DFT results

Al$_{2}$MgSnZn (space group I4mm) / HSEsol / computed band gap 0.0 eV
tetragonal IrTi / HSE06 / computed band gap 0.0 eV; vs measured: IrTi (phase not stated): band gap 0 eV (a metal, no gap)
ordered TiSe$_{1.5}$Te$_{0.5}$ (space group P$\bar{6}$m2), +1.2% uniaxial deformation along [0001] / rev-vdW-DF2 / computed band gap 0.0 eV
CrNbTa$_{2}$W$_{6}$ (space group Amm2) / HSEsol / computed band gap 0.0 eV
FeHf$_{2}$N (space group R3m) / HSE06 / computed band gap 0.0 eV
Al$_{3}$Ga$_{3}$InP$_{7}$ (space group R3m) / PBEsol / computed band gap 1.1 eV
Sb$_{4}$Sc$_{5}$Se (space group I4/m), +1.5% uniaxial deformation along [100] / HSE06 / computed band gap 0.0 eV
MoSe$_{8}$Ta$_{2}$W (space group P$\bar{6}$m2), -1.6% uniaxial deformation along [11$\bar{2}$0] / SOGGA / computed band gap 0.0 eV
SbScY (space group P4/nmm) / HSE06 / computed band gap 0.0 eV
C$_{6}$H$_{2}$Cl$_{2}$O$_{4}$ (space group P2$_{1}$/c), under 6 GPa / LDA / computed band gap 0.7 eV
Re$_{2}$U (space group Cmcm), under biaxial strain of +2% in the (001) plane / r2SCAN / computed band gap 0.0 eV
Bi$_{2}$CdSn (space group Fm$\bar{3}$m), under 6 GPa / HSE06 / computed band gap 0.0 eV
CdPb$_{2}$S$_{4}$Sn (space group R$\bar{3}$m), fixed Pb$_{2}$CdSnSe$_{4}$ cell / HSE06 / computed band gap 1.1 eV
Lu3O (space group R-3c) / PBEsol / computed band gap 0.0 eV
CaTi2O4-type iron(II,III) oxide, under 10 GPa / PBEsol (remark: not the ground state) / computed band gap 0.0 eV
Ge$_{2}$S$_{3}$TeZn$_{2}$ (space group Cm) / r2SCAN / computed band gap 0.2 eV
Pt$_{2}$Se$_{3}$Te$_{3}$Ti (space group P3m1) / HSE06+D3(BJ) / computed band gap 0.0 eV
Ag$_{5}$ClTe$_{2}$ (space group C2/m), fixed Ag$_{5}$Se$_{2}$Cl cell / PBE0-1/3 / computed band gap 2.6 eV
C$_{30}$H$_{20}$ (space group P$\bar{1}$), under 2 GPa / r²SCAN+D3(BJ) (remark: doubtful: the cell isn't fully relaxed) / computed band gap 1.5 eV
CaZn (space group Cmcm), +1.2% [100]/[010] shear strain / BEEF-vdW / computed band gap 0.0 eV
IrF4 (space group Fdd2) / HSE12s / computed band gap 2.3 eV
Rb6OSe2 (space group P-3m1) / WC / computed band gap 1.4 eV
Cu2MgSiTe4 (space group Amm2), fixed MgCu2GeTe4 cell / r2SCAN / computed band gap 0.0 eV
GePb$_{4}$S$_{2}$Se$_{3}$ (space group R$\bar{3}$m), under biaxial strain of -1% in the (11$\bar{2}$0) plane / HSE06 / computed band gap 0.5 eV